DFT (r2SCAN) gives scandium at the Σ5 (310)[001] symmetric tilt grain boundary in fcc copper (lowest-energy site, one solute atom per 0.81 nm²) a shortest Sc-Cu distance from the solute of 2.72 Å, a Bader charge of the Sc solute of 1.63 e and a Voronoi volume of the Sc solute of 15.3 Å³.